Simulation summary

gaseous Al(NEtMe)3, name: tris(ethylmethylamido)aluminium
functional: binary-encounter-Bethe (BEB) theory on G0W0 levels//ωB97X-D3(BJ)
remark: not checked against measurements
total EI cross section (70 eV): 38.1 Å²
total EI cross section (100 eV): 36.8 Å²
total EI cross section (200 eV): 28.9 Å²
total EI cross section (500 eV): 16.8 Å²
total EI cross section (1000 eV): 10.1 Å²

gaseous AlPhCl2, name: dichloro(phenyl)aluminium
functional: binary-encounter-Bethe (BEB) theory on G0W0 levels//ωB97X-D3(BJ)
remark: not checked against measurements
total EI cross section (70 eV): 23.2 Å²
total EI cross section (100 eV): 22.2 Å²
total EI cross section (200 eV): 17.2 Å²
total EI cross section (500 eV): 9.88 Å²
total EI cross section (1000 eV): 5.94 Å²

gaseous Zr(OMe)4(OH2), name: aquatetramethoxozirconium
functional: binary-encounter-Bethe (BEB) theory on G0W0 levels//ωB97X-D3(BJ)
remark: not checked against measurements
total EI cross section (70 eV): 27.0 Å²
total EI cross section (100 eV): 26.9 Å²
total EI cross section (200 eV): 22.2 Å²
total EI cross section (500 eV): 13.4 Å²
total EI cross section (1000 eV): 8.20 Å²

gaseous MgPhCl, name: chloro(phenyl)magnesium
functional: binary-encounter-Bethe (BEB) theory on Hartree-Fock orbitals with an ωB97M-V threshold
remark: not checked against measurements
total EI cross section (70 eV): 18.4 Å²
total EI cross section (100 eV): 17.6 Å²
total EI cross section (200 eV): 13.7 Å²
total EI cross section (500 eV): 7.87 Å²
total EI cross section (1000 eV): 4.74 Å²

gaseous Ni(OH), name: hydroxonickel
functional: binary-encounter-Bethe (BEB) theory on G0W0 levels//ωB97X-D3(BJ)
remark: not checked against measurements
total EI cross section (70 eV): 6.53 Å²
total EI cross section (100 eV): 6.80 Å²
total EI cross section (200 eV): 6.26 Å²
total EI cross section (500 eV): 4.32 Å²
total EI cross section (1000 eV): 2.83 Å²

gaseous Rh(OH), name: hydroxorhodium
functional: binary-encounter-Bethe (BEB) theory on G0W0 levels//ωB97X-D3(BJ)
remark: not checked against measurements
total EI cross section (70 eV): 9.89 Å²
total EI cross section (100 eV): 9.73 Å²
total EI cross section (200 eV): 8.01 Å²
total EI cross section (500 eV): 4.88 Å²
total EI cross section (1000 eV): 3.00 Å²

gaseous ZnH(SiMe3), name: hydrido(trimethylsilyl)zinc
functional: binary-encounter-Bethe (BEB) theory on G0W0 levels//ωB97X-D3(BJ)
remark: not checked against measurements
total EI cross section (70 eV): 17.1 Å²
total EI cross section (100 eV): 16.4 Å²
total EI cross section (200 eV): 13.1 Å²
total EI cross section (500 eV): 7.87 Å²
total EI cross section (1000 eV): 4.87 Å²

gaseous ZnH(iPr), name: hydrido(isopropyl)zinc
functional: binary-encounter-Bethe (BEB) theory on G0W0 levels//ωB97X-D3(BJ)
remark: not checked against measurements
total EI cross section (70 eV): 12.5 Å²
total EI cross section (100 eV): 12.3 Å²
total EI cross section (200 eV): 10.1 Å²
total EI cross section (500 eV): 6.26 Å²
total EI cross section (1000 eV): 3.93 Å²